Simulation summary

crystal  symmetry  system  theory  remark  result
diamond-cubic Ge  Fd-3m  Bi on Ge's site next to C on Ge's site, at the measured lattice, charge 0, C3v symmetry  PBEsol  the cell may be too small  ⟨d(C–Ge)⟩ (defect C, 3 neighbors, 64-site cell, 1 k-point) 2.060 Å
Pd at the coincidence interface of Ru(0001) with O-terminated α-quartz SiO2(0001)  -  one solute atom per 0.82 nm², matched at 13:4 surface cells, rotated by 13.9°, SiO2 strained by -0.9% and -0.9%  RPBE  the same calculation in r2SCAN missed its lab check; an idealized interface, with no sites tried inside the SiO2; the fracture surfaces are metastable; the bare oxygen-rich face may have a lower form  change in ideal work of separation per segregant atom, Rice-Wang thermodynamic model, segregant on the Ru fracture surface (negative if embrittling) -0.18 eV
the aqueous cleavage of the Si-O bond of Si(CH3)2-O in the ring Si(CH3)2O(SiH2O)3 (a cluster model of a low-k organosilicate) by HF  -  3 further explicit waters, etchant at 1 mol/L, associative path  PBE0-D3(BJ)/SMD//B3LYP-D4  this method missed its lab check  Gibbs free energy barrier at 25 °C (largest rise from the reactants or any preceding minimum) 99.0 kJ/mol; log10(k$_{Eyring}$/s⁻¹) per bond at 25 °C with 1 mol/L etchant -4.5
wurtzite AlN  P63mc  Zn on Al's site, charge 0, spin 1/2, about C3v symmetry, nucleus: N with 4 Al at 1.89 to 1.90 Å, 2.92 Å from the atom with the most spin, mean of 3 alike  DD-PBE0 on HSE06 geometries  -  ¹⁴N isotropic hyperfine coupling constant 2.51 MHz; nitrogen-14 anisotropic hyperfine parameter (A∥ − a)/2 2.45 MHz; ¹⁴N quadrupole coupling constant e²qQ/h 0.27 MHz; integrated spin magnetization in the atom's Voronoi volume 0.043 electrons
the reaction NH2* → NH* + H* on Rh(100)  -  -  harmonic transition-state theory on RPBE//rev-vdW-DF2  -  log10 k$_{fwd}$ (s⁻¹) at 200 °C 2.3; log10 k$_{fwd}$ (s⁻¹) at 300 °C 4.2; log10 k$_{fwd}$ (s⁻¹) at 400 °C 5.6; log10 of the backward rate constant in site⁻¹ s⁻¹ at 300 °C and unit coverages 2.6
the reaction Al(C2H5)3* → Al(C2H5)2* + C2H5* on Al/Ni-terminated NiAl(110) precovered with 1.2 acac per nm²  -  1.64 nm² cell, acac: acetylacetonate  RPBE//rev-vdW-DF2  the clean surface's cell may differ in width  change in transition-state energy from the clean surface, with both energies relative to the gas 0.38 eV
clean Co(0001)  -  recoil ejection of Co from the surface, kick 50° from the outward normal at a random open azimuth to the Co atom, which has 9 Co-Co bonds to the surface and is outermost, 0.63 nm² cell at 0 K, one trajectory after a recoil of 8.514 eV  r²SCAN molecular dynamics  -  attractive force drawing Co back to the surface after 15.34 fs -0.18 eV/Å; attractive force drawing Co back to the surface after 31.28 fs -1.47 eV/Å; attractive force drawing Co back to the surface after 43.98 fs 0.87 eV/Å; attractive force drawing Co back to the surface after 57.28 fs 1.87 eV/Å; attractive force drawing Co back to the surface after 74.25 fs 1.92 eV/Å; attractive force drawing Co back to the surface after 93.28 fs 1.56 eV/Å
tetragonal WSi$_{2}$  I4/mmm  Zr substitutional on W, rich limits set by the pure elements or spontaneous vacancies, ignoring other compounds  optB86b-vdW on r²SCAN geometries  not checked against measurements; may not be converged with the cell's size  Zr impurity formation energy in the W-rich limit, referenced to bulk Zr 0.23 eV; Zr impurity formation energy in the Si-rich limit, referenced to bulk Zr -0.69 eV